Relaxed structures from a DFT study of interstitial O near the interface of Al2O3 on Al0.25Ga0.75N(0001)

They can include metastable forms and reference structures, such as a clean host or a free molecule. Learned potentials proposed many of the starting structures, and made any amorphous part.

A periodic cell (Al71Ga56H4N75O80, charge -2), relaxed in r2SCAN:
286
Lattice="11.4785 0 0 -0.4415 11.47 0 -0.3357 -0.4538 23.5157" pbc="T T T"
N 5.584 3.16 0.013
N 0.811 10.062 0.023
N 0.35 1.665 0.14
N 8.711 2.383 0.117
N 2.533 3.993 0.098
N 10.946 4.797 0.069
N 7.844 5.481 0.059
N 4.718 6.285 0.182
N 1.746 7.073 0.248
N 6.921 8.58 0.175
N 6.536 0.151 0.307
N 10.044 7.835 0.305
N 3.957 9.318 0.251
N 9.093 10.902 0.29
Al 5.176 1.445 0.721
Ga 2.182 2.165 0.677
Ga 10.464 3.007 0.695
Ga 7.355 3.703 0.694
Ga 4.335 4.455 0.74
Ga 10.946 11.3 0.729
Ga 1.214 5.25 0.772
Ga 9.575 5.99 0.804
Ga 6.542 6.751 0.783
Al 3.49 7.559 0.84
Ga 0.36 8.33 0.84
Ga 2.566 10.609 0.75
Al 8.285 0.711 0.873
Ga 8.669 9.076 0.892
Al 5.672 9.825 0.864
N 2.152 2.155 2.631
N 10.501 2.972 2.623
N 10.932 11.288 2.639
N 8.244 0.675 2.748
N 5.172 1.38 2.66
N 7.409 3.705 2.683
N 4.347 4.481 2.68
N 1.234 5.298 2.71
N 9.614 5.995 2.749
N 6.528 6.782 2.731
N 3.398 7.54 2.723
N 5.667 9.881 2.743
N 2.553 10.655 2.71
N 0.399 8.273 2.773
N 8.722 9.064 2.801
Ga 0.316 1.635 3.177
Al 6.507 0.176 3.347
Al 3.436 0.928 3.313
Ga 5.65 3.18 3.327
Ga 2.565 3.989 3.259
Ga 3.872 9.347 3.347
Ga 8.766 2.465 3.387
Ga 10.957 4.718 3.379
Ga 7.839 5.481 3.368
Ga 4.757 6.267 3.357
Al 1.682 7.016 3.386
Ga 10.072 7.784 3.386
Ga 6.955 8.562 3.413
Ga 0.801 10.088 3.369
Ga 9.161 10.869 3.377
N 0.262 1.571 5.031
N 6.51 0.179 5.243
N 3.351 0.985 5.242
N 2.591 3.973 5.171
N 8.853 2.475 5.334
N 5.672 3.202 5.278
N 10.942 4.699 5.319
N 7.818 5.525 5.316
N 4.804 6.296 5.308
N 1.671 6.993 5.281
N 10.035 7.816 5.331
N 3.868 9.354 5.286
N 0.793 10.069 5.303
N 9.147 10.809 5.321
N 6.993 8.541 5.358
Al 1.95 2.242 5.618
Ga 11.382 -0.103 5.894
Ga 8.302 0.696 5.927
Ga 5.155 1.436 5.918
Ga 7.459 3.701 5.941
Ga 4.318 4.476 5.879
Ga 9.624 5.992 5.925
Al 6.536 6.784 5.919
Ga 3.423 7.554 5.926
Ga 0.356 8.284 5.947
Al 8.739 9.069 5.934
Ga 5.644 9.861 5.923
Ga 2.539 10.645 5.938
Ga 1.244 5.158 5.998
Al 10.717 2.919 6.051
O 0.955 2.874 6.89
N 4.242 4.482 7.826
N 6.534 6.803 7.806
N 8.768 9.117 7.828
N -0.02 0.02 7.856
N 8.288 0.7 7.887
N 5.2 1.418 7.864
N 7.388 3.701 7.897
N 9.611 6.029 7.871
N 3.436 7.605 7.879
N 0.353 8.344 7.898
N 5.592 9.857 7.87
N 2.594 10.581 7.883
N 10.332 2.947 7.977
N 1.25 5.266 7.984
Al 0.423 1.845 8.408
Ga 4.755 6.276 8.423
Ga 6.981 8.616 8.445
Ga 6.534 0.169 8.515
Al 8.677 2.445 8.528
Ga 5.59 3.225 8.466
Ga 10.886 4.717 8.536
Ga 7.84 5.514 8.477
Ga 1.669 7.065 8.543
Ga 10.064 7.804 8.507
Al 3.872 9.341 8.496
Ga 0.804 10.146 8.543
Ga 9.245 10.931 8.483
Ga 3.512 0.835 8.648
Al 2.558 3.966 8.565
N 2.244 2.165 8.735
N 4.792 6.277 10.347
N 8.733 2.453 10.418
N 5.597 3.265 10.416
N 7.816 5.539 10.435
N 6.953 8.697 10.383
N 3.873 9.365 10.393
N 9.243 10.884 10.43
N 6.507 0.178 10.478
N 2.679 4.107 10.512
N 10.864 4.711 10.521
N 1.679 7.049 10.53
N 10.065 7.767 10.462
N 0.859 10.068 10.518
N 3.517 0.767 10.643
N 0.254 1.682 10.554
Ga 2.138 2.188 10.745
Al 10.449 2.921 11.05
Ga 7.396 3.723 10.952
Al 4.394 4.579 11.04
Ga 1.218 5.214 10.964
Ga 6.514 6.874 10.961
Ga 3.495 7.564 10.992
Ga 8.764 9.124 10.982
Al 5.601 9.897 11.008
Ga 8.307 0.654 11.094
Ga 5.195 1.49 11.102
Ga -0.043 -0.126 11.184
Ga 9.543 6.018 11.186
Ga 0.336 8.289 11.153
Al 2.578 10.543 11.178
H 8.318 0.584 12.631
O 6.578 7.358 12.736
O 7.374 3.422 12.806
O 4.784 4.785 12.797
O 1.068 4.964 12.805
O 3.844 7.449 12.81
O 9.052 8.995 12.822
O 5.311 9.896 12.752
O 4.842 2.029 12.92
O 10.419 2.972 12.902
O 1.933 2.36 13.012
O 8.989 6.151 13.028
O -0.254 10.747 13.008
O 2.566 10.696 12.978
O 0.214 7.903 13.07
Al 0.605 3.398 13.61
Al 8.132 7.691 13.553
Al 5.733 3.426 13.665
Al 5.288 8.279 13.706
Al 8.807 2.9 13.779
Al 3.966 6.013 13.847
Al 0.807 6.388 13.81
Al 10.564 9.234 13.927
Al 4.153 10.725 13.871
Al 3.378 2.159 13.964
Al 1.149 11.17 14.179
O 8.706 1.324 14.641
O 2.375 6.167 14.704
O 5.584 0.364 14.847
O -0.407 5.604 14.762
Al 9.298 5.77 14.808
O 6.932 8.576 14.773
O 4.151 3.561 14.864
O 5.089 6.769 14.942
O 4.219 9.285 14.893
O 3.151 0.683 14.999
O 9.483 7.67 15.029
O 0.457 0.834 15.065
O 6.701 2.93 15.137
O 9.06 4.003 15.095
O 9.478 10.221 15.117
Al 10.18 0.468 15.25
O 0.744 9.685 15.151
Al 7.063 1.099 15.448
O 0.757 3.398 15.384
O 7.503 5.861 15.563
Al 8.011 9.545 15.835
Al 6.485 7.249 16.021
Al 7.512 4.155 16.219
Al -0.176 4.764 16.346
Al 4.527 0.747 16.359
O 7.296 11.024 16.417
Al 2.305 6.318 16.475
Al 0.538 1.957 16.551
Al 4.367 3.865 16.601
Al 3.993 9.009 16.576
O 10.312 1.272 16.793
O 2.469 8.079 16.766
Al 0.972 9.139 16.788
O 9.696 5.735 16.908
Al 9.589 7.507 16.942
O 7.94 8.212 17.032
O 6.154 1.336 17.059
O 3.822 2.267 17.137
O 0.748 6.034 17.081
O 5.281 7.934 17.236
O 5.938 4.424 17.264
O 3.292 5.117 17.315
O 10.798 8.771 17.319
O 3.948 10.652 17.303
O -0.236 3.408 17.562
O 8.487 3.697 17.699
Al 7.173 0.284 17.936
O 1.502 1.337 17.994
Al 9.613 2.381 17.962
O 1.577 9.823 18.365
Al 9.064 5.25 18.593
O 8.486 1.11 18.664
Al 3.268 2.235 18.812
O 9.72 7.173 18.935
Al 5.063 7.571 18.953
Al 10.266 9.18 19.012
Al 1.515 -0.077 19.098
Al 5.887 4.542 19.08
O 5.905 10.691 19.08
O 2.101 3.59 19.207
Al 2.928 5.215 19.247
O 8.677 10.026 19.21
Al 4.089 10.572 19.207
O -0.633 10.908 19.186
Al 0.276 3.359 19.329
O 4.649 5.915 19.336
O 3.751 8.735 19.256
O 1.722 6.571 19.412
O 3.401 0.527 19.465
O 10.562 2.05 19.491
O 4.778 3.187 19.535
O 10.631 4.843 19.52
Al 1.966 8.373 19.524
Al 9.847 0.379 19.558
O 7.522 5.13 19.592
Al -0.155 6.576 19.676
Al 7.105 9.575 19.695
O 6.506 7.98 19.793
O 0.153 8.437 19.956
O 1.584 -0.345 21.01
O 6.702 1.975 21.183
O 0.544 3.517 21.205
O 3.045 5.021 21.172
O 3.996 10.53 21.181
O 9.281 0.514 21.277
O 2.073 8.598 21.341
O 3.396 2.191 21.419
Al 5.22 2.834 21.422
O 5.791 4.662 21.413
O 10.84 6.296 21.448
Al 3.186 0.366 21.54
O 8.923 3.754 21.453
Al 7.585 5.034 21.531
O 7.21 9.661 21.47
O 8.019 6.83 21.604
O 4.824 7.556 21.582
O 10.006 9.188 21.58
Al 0.487 9.504 21.607
Al 8.317 2.023 21.746
Al 2.233 3.545 21.742
Al 10.586 4.469 21.674
Al 4.467 5.807 21.833
Al 6.624 7.978 21.751
Al 3.686 8.924 21.908
Al 9.633 7.449 21.995
Al 8.722 10.378 21.995
H 0.012 1.197 22.634
H 1.379 6.652 22.743
H 6.23 -0.324 22.797
N 3.163 0.413 23.508

A periodic cell (Al71Ga56H4N75O80, charge -1, net moment 1 μB), relaxed in r2SCAN:
286
Lattice="11.4785 0 0 -0.4415 11.47 0 -0.3357 -0.4538 23.5157" pbc="T T T"
N 3.492 0.881 0.002
N 5.581 3.17 0.013
N 0.803 10.085 0.043
N 8.713 2.394 0.129
N 2.528 4.002 0.104
N 10.94 4.801 0.078
N 7.841 5.492 0.06
N 0.348 1.68 0.163
N 4.715 6.296 0.179
N 1.739 7.088 0.248
N 6.92 8.591 0.178
N 6.535 0.161 0.306
N 10.04 7.844 0.314
N 3.952 9.33 0.252
N 9.102 10.916 0.309
Al 5.175 1.455 0.715
Ga 2.176 2.177 0.692
Ga 10.465 3.015 0.713
Ga 7.349 3.715 0.683
Ga 4.333 4.467 0.731
Ga 1.208 5.266 0.765
Ga 9.571 6 0.803
Ga 6.538 6.762 0.777
Al 3.487 7.57 0.834
Ga 0.355 8.348 0.841
Ga 2.564 10.621 0.753
Ga 10.948 11.328 0.768
Al 8.281 0.719 0.873
Ga 8.667 9.088 0.895
Al 5.669 9.835 0.859
N 5.171 1.39 2.657
N 2.144 2.171 2.659
N 10.498 2.981 2.655
N 7.398 3.721 2.677
N 4.344 4.495 2.674
N 1.222 5.321 2.706
N 6.525 6.796 2.729
N 3.395 7.552 2.719
N 5.664 9.889 2.741
N 2.551 10.667 2.716
N 10.937 11.343 2.697
N 8.238 0.682 2.751
N 9.611 6.008 2.755
N 0.393 8.3 2.778
N 8.723 9.082 2.809
Ga 2.559 4.016 3.241
Al 6.501 0.181 3.34
Al 3.44 0.938 3.31
Ga 0.324 1.68 3.26
Ga 5.64 3.191 3.313
Ga 4.755 6.279 3.347
Ga 3.871 9.356 3.34
Ga 8.739 2.476 3.358
Ga 10.955 4.739 3.375
Ga 7.833 5.495 3.358
Al 1.678 7.04 3.374
Ga 10.071 7.799 3.383
Ga 6.953 8.573 3.408
Ga 0.801 10.109 3.379
Ga 9.16 10.884 3.384
N 2.572 4.016 5.146
N 6.51 0.176 5.239
N 3.364 0.989 5.239
N 0.287 1.689 5.173
N 8.802 2.476 5.314
N 5.655 3.205 5.269
N 10.942 4.692 5.333
N 7.816 5.532 5.31
N 4.801 6.302 5.302
N 1.663 7.024 5.271
N 10.037 7.825 5.331
N 3.869 9.359 5.282
N 0.788 10.107 5.316
N 9.166 10.83 5.334
N 6.997 8.549 5.357
Al 2.023 2.28 5.636
Ga -0.087 -0.069 5.931
Ga 8.289 0.683 5.923
Ga 5.164 1.433 5.909
Ga 7.424 3.72 5.928
Ga 4.306 4.485 5.867
Ga 9.617 6.007 5.923
Al 6.531 6.79 5.913
Ga 3.425 7.561 5.918
Ga 0.351 8.311 5.947
Al 8.742 9.077 5.932
Ga 5.644 9.858 5.921
Ga 2.548 10.649 5.936
Al 10.554 2.939 5.974
Ga 1.245 5.214 5.978
O 1.448 2.862 7.162
N 4.22 4.432 7.813
N 6.521 6.781 7.799
N 8.765 9.098 7.826
N -0.018 -0.011 7.891
N 8.309 0.694 7.881
N 5.212 1.397 7.859
N 10.44 2.906 7.894
N 7.412 3.685 7.882
N 9.607 6.013 7.865
N 3.438 7.585 7.871
N 0.351 8.339 7.897
N 5.6 9.849 7.87
N 2.605 10.541 7.881
N 1.239 5.283 7.965
Ga 4.736 6.237 8.412
Ga 6.976 8.593 8.443
Ga 6.556 0.158 8.514
Al 0.406 1.746 8.527
Al 8.732 2.442 8.488
Ga 5.599 3.208 8.455
Al 2.494 3.868 8.471
Ga 10.902 4.718 8.512
Ga 7.835 5.506 8.472
Ga 1.671 7.063 8.537
Ga 10.066 7.79 8.508
Al 3.886 9.309 8.494
Ga 9.238 10.897 8.49
Ga 0.815 10.118 8.558
Ga 3.577 0.746 8.663
N 2.252 2.004 8.835
N 4.779 6.258 10.335
N 8.755 2.457 10.376
N 5.598 3.254 10.4
N 7.814 5.528 10.425
N 6.948 8.679 10.378
N 3.873 9.365 10.392
N 9.235 10.867 10.434
N 6.504 0.174 10.479
N 2.655 4.051 10.462
N 10.865 4.695 10.497
N 1.683 7.04 10.518
N 10.065 7.753 10.46
N 0.859 10.054 10.528
N 0.243 1.669 10.577
N 3.492 0.783 10.658
Ga 2.11 2.2 10.944
Ga 7.399 3.712 10.932
Ga 1.225 5.203 10.928
Al 4.373 4.556 11.009
Ga 6.504 6.853 10.959
Ga 3.497 7.556 10.99
Ga 8.756 9.103 10.989
Al 5.606 9.885 11.006
Ga 8.313 0.66 11.076
Ga 5.196 1.493 11.106
Al 10.441 2.926 11.068
Ga -0.057 -0.161 11.205
Ga 9.541 6.005 11.18
Ga 0.335 8.268 11.16
Al 2.571 10.531 11.187
H 8.345 0.642 12.612
O 6.583 7.337 12.731
O 5.325 9.885 12.748
O 7.363 3.396 12.781
O 4.765 4.77 12.769
O 1.097 4.968 12.771
O 3.855 7.445 12.802
O 9.052 8.974 12.823
O 4.812 2.031 12.912
O 10.409 2.98 12.905
O 1.919 2.386 12.987
O 8.994 6.126 13.021
O -0.254 10.724 13.013
O 2.574 10.701 12.984
O 0.218 7.887 13.068
Al 0.575 3.452 13.63
Al 8.138 7.664 13.554
Al 5.721 3.422 13.651
Al 5.301 8.262 13.706
Al 8.783 2.879 13.777
Al 3.97 6.002 13.835
Al 0.814 6.375 13.802
Al 10.559 9.205 13.945
Al 4.168 10.706 13.864
Al 3.36 2.168 13.983
Al 1.142 11.154 14.197
O 8.689 1.303 14.638
O -0.395 5.505 14.705
O 2.381 6.163 14.689
O 5.557 0.372 14.84
Al 9.311 5.74 14.808
O 6.943 8.558 14.766
O 4.142 3.573 14.857
O 5.093 6.752 14.936
O 4.236 9.275 14.891
O 3.114 0.704 15.012
O 9.531 7.642 15.013
O 0.441 0.823 15.056
O 6.69 2.925 15.119
O 9.044 3.978 15.089
O 9.468 10.207 15.121
O 0.742 9.667 15.153
Al 10.167 0.456 15.255
Al 7.046 1.092 15.446
O 0.806 3.378 15.389
O 7.512 5.854 15.547
Al 7.997 9.542 15.84
Al 6.491 7.234 16.022
Al 7.505 4.147 16.21
Al -0.152 4.756 16.342
Al 4.51 0.753 16.362
O 7.273 11.016 16.416
Al 2.322 6.332 16.459
Al 0.543 1.944 16.55
Al 4.36 3.874 16.598
Al 4.006 9.014 16.577
O 10.309 1.274 16.788
O 2.485 8.087 16.76
Al 0.977 9.127 16.793
O 9.713 5.72 16.878
Al 9.609 7.496 16.931
O 0.744 6.075 17.018
O 7.954 8.192 17.013
O 6.145 1.34 17.052
O 3.818 2.276 17.136
O 5.29 7.934 17.235
O 5.934 4.43 17.254
O 3.284 5.123 17.314
O 10.798 8.775 17.316
O 3.944 10.657 17.303
O -0.227 3.409 17.555
O 8.484 3.7 17.693
Al 7.163 0.29 17.937
O 1.503 1.332 17.991
Al 9.609 2.383 17.957
O 1.573 9.819 18.37
Al 9.068 5.253 18.58
O 8.482 1.11 18.659
Al 3.268 2.24 18.813
O 9.719 7.155 18.912
Al 5.064 7.578 18.955
Al 10.265 9.191 19.001
Al 1.512 -0.076 19.1
Al 5.887 4.548 19.073
O 5.897 10.702 19.086
O 2.1 3.593 19.209
Al 2.922 5.221 19.247
O 8.674 10.026 19.21
Al 4.082 10.576 19.212
O -0.636 10.914 19.186
Al 0.274 3.361 19.33
O 4.646 5.92 19.335
O 3.746 8.737 19.262
O 1.706 6.572 19.398
O 3.396 0.531 19.467
O 10.557 2.056 19.486
O 4.781 3.191 19.532
O 10.634 4.845 19.513
Al 1.955 8.374 19.53
Al 9.843 0.385 19.559
O 7.522 5.136 19.585
Al -0.167 6.579 19.684
Al 7.102 9.593 19.709
O 6.502 7.998 19.8
O 0.137 8.437 19.959
O 1.578 -0.338 21.016
O 6.702 1.979 21.193
O 0.539 3.519 21.209
O 3.039 5.03 21.172
O 3.987 10.537 21.186
O 9.284 0.522 21.283
O 2.059 8.601 21.348
O 3.394 2.2 21.421
Al 5.22 2.842 21.416
O 5.79 4.669 21.412
Al 3.179 0.376 21.542
O 8.919 3.76 21.456
Al 7.584 5.044 21.521
O 10.827 6.295 21.452
O 7.216 9.674 21.483
O 8.015 6.84 21.605
O 4.821 7.565 21.586
O 10.008 9.195 21.598
Al 0.475 9.517 21.616
Al 2.23 3.551 21.742
Al 10.582 4.469 21.678
Al 8.319 2.03 21.75
Al 4.466 5.815 21.827
Al 6.622 7.989 21.752
Al 3.677 8.93 21.906
Al 9.628 7.456 22.002
Al 8.73 10.389 22.01
H 0.006 1.205 22.657
H 1.371 6.67 22.743
H 6.23 -0.313 22.796

A periodic cell (Al71Ga56H4N75O80, charge +2, net moment 2 μB), relaxed in HSE06:
286
Lattice="11.4785 0 0 -0.4415 11.47 0 -0.3357 -0.4538 23.5157" pbc="T T T"
N 3.501 0.896 0.033
N 5.589 3.211 0.013
N 8.727 2.409 0.148
N 2.532 4.017 0.105
N 10.951 4.804 0.114
N 7.846 5.511 0.071
N 0.799 10.092 0.059
N 0.348 1.687 0.189
N 4.713 6.298 0.21
N 6.924 8.598 0.191
N 3.952 9.329 0.245
N 6.564 0.153 0.275
N 1.737 7.089 0.29
N 10.042 7.852 0.331
N 9.127 10.924 0.327
Al 5.234 1.476 0.626
Ga 2.167 2.205 0.656
Ga 10.473 3.02 0.735
Ga 7.36 3.736 0.661
Ga 4.322 4.472 0.744
Ga 2.563 10.603 0.707
Ga 1.22 5.264 0.79
Ga 9.573 6.009 0.796
Ga 6.54 6.772 0.772
Al 3.49 7.579 0.843
Ga 0.353 8.355 0.845
Al 5.668 9.84 0.845
Ga 10.961 11.341 0.795
Al 8.299 0.724 0.861
Ga 8.667 9.099 0.891
N 5.263 1.424 2.557
N 8.264 0.688 2.748
N 2.145 2.181 2.67
N 10.518 2.978 2.703
N 7.412 3.746 2.674
N 4.309 4.491 2.728
N 6.516 6.807 2.739
N 3.396 7.571 2.743
N 5.651 9.901 2.747
N 2.55 10.668 2.696
N 1.24 5.304 2.764
N 9.614 6.022 2.761
N 0.391 8.314 2.796
N 8.719 9.096 2.817
N 10.957 11.375 2.755
Al 3.518 0.957 2.974
Al 6.531 0.188 3.295
Ga 0.355 1.7 3.321
Ga 8.733 2.486 3.33
Ga 5.66 3.214 3.269
Ga 2.545 3.979 3.318
Ga 7.834 5.52 3.34
Ga 4.75 6.289 3.338
Ga 3.863 9.377 3.339
Ga 10.944 4.756 3.368
Al 1.677 7.051 3.364
Ga 10.062 7.811 3.368
Ga 6.946 8.585 3.396
Ga 0.809 10.117 3.385
Ga 9.169 10.888 3.377
N 3.841 1.06 4.871
N 6.584 0.16 5.219
N 0.213 1.727 5.32
N 8.748 2.485 5.306
N 5.681 3.273 5.254
N 2.522 3.977 5.319
N 10.912 4.71 5.345
N 7.808 5.57 5.304
N 4.78 6.305 5.31
N 1.653 7.041 5.277
N 10.004 7.829 5.329
N 3.812 9.396 5.315
N 0.766 10.076 5.349
N 9.18 10.826 5.343
N 6.964 8.569 5.357
N 2.938 0.804 5.717
Ga 8.334 0.672 5.921
Ga 5.472 1.518 5.924
Al 10.43 2.984 5.948
Ga 7.436 3.786 5.914
Ga 4.319 4.506 5.892
Ga 9.586 6.034 5.923
Al 6.518 6.813 5.907
Ga 3.426 7.557 5.916
Ga 0.291 8.285 5.941
Al 8.714 9.08 5.928
Ga 5.621 9.87 5.919
Ga 11.368 -0.103 5.974
Ga 1.828 2.373 6.006
Ga 1.19 5.291 5.951
Al 2.429 10.388 6.07
N 5.143 1.446 7.823
N 4.243 4.47 7.833
N 6.516 6.802 7.798
N 8.742 9.099 7.829
N -0.049 -0.041 7.936
N 8.277 0.706 7.884
N 10.486 2.907 7.865
N 7.42 3.701 7.869
N 1.231 5.216 7.929
N 9.6 6.008 7.867
N 3.418 7.604 7.872
N 0.326 8.303 7.894
N 5.566 9.875 7.867
N 2.533 10.542 7.918
O 1.966 2.291 7.999
Ga 4.752 6.291 8.429
Ga 6.952 8.613 8.45
Ga 6.509 0.171 8.524
Ga 3.466 0.819 8.542
Al 8.725 2.451 8.476
Ga 5.62 3.247 8.465
Al 2.562 4.035 8.535
Ga 10.88 4.727 8.531
Ga 7.825 5.527 8.485
Ga 1.662 7.054 8.53
Ga 10.033 7.784 8.526
Al 3.868 9.329 8.52
Ga 9.178 10.876 8.519
Al 0.233 1.678 8.62
Ga 0.754 10.061 8.608
N 4.756 6.269 10.342
N 8.765 2.467 10.352
N 5.59 3.265 10.382
N 2.637 3.973 10.404
N 7.796 5.535 10.426
N 6.927 8.698 10.378
N 3.849 9.402 10.394
N 6.441 0.205 10.467
N 3.347 0.895 10.461
N 0.288 1.683 10.519
N 10.861 4.698 10.49
N 1.682 7.025 10.491
N 10.047 7.755 10.464
N 0.827 10.033 10.541
N 9.204 10.882 10.457
Ga 7.395 3.717 10.938
Ga 1.213 5.204 10.922
Al 4.378 4.558 11.015
Ga 6.492 6.866 10.982
Ga 3.485 7.585 11.003
Ga 8.734 9.102 11.026
Al 5.588 9.902 11.018
Ga 8.269 0.686 11.078
Ga 5.117 1.515 11.056
Ga 2.068 2.231 11.109
Al 10.435 2.94 11.079
Al 2.539 10.584 11.133
Ga -0.083 -0.198 11.234
Ga 9.52 6.012 11.2
Ga 0.32 8.239 11.185
H 8.292 0.687 12.614
O 1.165 4.992 12.736
O 6.604 7.363 12.733
O 5.327 9.921 12.748
O 4.713 2.024 12.846
O 7.321 3.351 12.754
O 4.739 4.76 12.765
O 3.884 7.479 12.789
O 9.075 8.953 12.835
O 10.388 2.98 12.887
O 2.586 10.795 12.908
O 1.864 2.429 13.001
O 8.997 6.107 13.02
O -0.25 10.726 13.016
O 0.238 7.861 13.064
Al 8.16 7.646 13.583
Al 5.683 3.374 13.651
Al 0.484 3.586 13.701
Al 5.329 8.305 13.72
Al 8.733 2.848 13.782
Al 4.006 6.042 13.818
Al 0.845 6.368 13.818
Al 4.153 10.748 13.859
Al 3.309 2.159 14.009
Al 10.574 9.178 13.988
Al 1.135 11.147 14.216
O 8.697 1.267 14.625
O -0.363 5.322 14.591
O 2.424 6.165 14.661
O 5.55 0.415 14.824
Al 9.337 5.701 14.816
O 6.975 8.567 14.766
O 4.16 3.517 14.855
O 5.117 6.787 14.925
O 4.244 9.313 14.879
O 3.11 0.665 14.993
O 9.616 7.599 14.992
O 0.449 0.793 15.091
O 6.715 2.909 15.084
O 9.028 3.954 15.069
O 0.745 9.631 15.128
O 9.48 10.193 15.135
Al 10.173 0.445 15.281
O 0.861 3.347 15.418
Al 7.056 1.078 15.45
O 7.532 5.857 15.534
Al 8.01 9.548 15.861
Al 6.523 7.242 16.024
Al 7.506 4.144 16.195
Al -0.11 4.743 16.343
Al 4.53 0.755 16.37
Al 2.368 6.354 16.432
O 7.275 11.016 16.423
Al 0.553 1.934 16.577
Al 4.353 3.857 16.602
Al 4.038 9.034 16.57
O 2.527 8.102 16.744
O 10.312 1.299 16.792
O 9.757 5.691 16.818
O 0.739 6.168 16.837
Al 0.994 9.099 16.782
Al 9.657 7.471 16.921
O 6.16 1.344 17.044
O 7.997 8.169 16.986
O 3.816 2.261 17.137
O 5.932 4.421 17.23
O 5.319 7.954 17.232
O 3.263 5.106 17.3
O 10.81 8.781 17.309
O 3.961 10.665 17.31
O -0.195 3.423 17.569
O 8.494 3.713 17.679
Al 7.166 0.296 17.946
O 1.518 1.341 18.021
Al 9.609 2.394 17.967
O 1.569 9.807 18.365
Al 9.085 5.251 18.567
O 8.49 1.113 18.662
Al 3.252 2.234 18.812
O 9.732 7.107 18.864
Al 5.89 4.557 19.05
Al 5.071 7.591 18.951
Al 10.285 9.222 18.977
Al 1.524 -0.084 19.106
O 5.905 10.712 19.099
O 2.108 3.596 19.247
Al 2.929 5.227 19.247
O 8.689 10.025 19.227
Al 4.09 10.573 19.218
O -0.629 10.932 19.189
Al 0.277 3.363 19.349
O 4.649 5.928 19.303
O 1.68 6.566 19.349
O 3.745 8.737 19.28
O 3.399 0.527 19.483
O 10.553 2.069 19.491
O 4.782 3.205 19.528
O 10.641 4.843 19.521
Al 1.945 8.368 19.524
Al 9.848 0.398 19.57
O 7.527 5.131 19.575
Al -0.182 6.579 19.7
Al 7.111 9.611 19.73
O 6.495 8.021 19.816
O 0.118 8.435 19.959
O 1.584 -0.346 21.026
O 6.708 2.004 21.222
O 0.539 3.523 21.23
O 3.043 5.056 21.177
O 3.985 10.535 21.199
O 9.291 0.532 21.298
O 2.045 8.585 21.348
O 3.406 2.205 21.436
Al 5.225 2.87 21.392
O 5.793 4.69 21.419
Al 3.185 0.379 21.522
O 8.926 3.775 21.481
Al 7.587 5.055 21.5
O 10.82 6.297 21.467
O 7.234 9.678 21.503
O 8.019 6.847 21.611
O 4.827 7.56 21.605
O 10.024 9.199 21.629
Al 0.469 9.515 21.613
Al 2.24 3.566 21.721
Al 10.586 4.473 21.695
Al 8.328 2.044 21.758
Al 4.47 5.819 21.848
Al 6.626 7.994 21.751
Al 3.672 8.919 21.883
Al 9.627 7.464 22.014
Al 8.749 10.396 22.017
H -0.017 1.205 22.685
H 6.292 -0.366 22.77
H 1.373 6.66 22.786
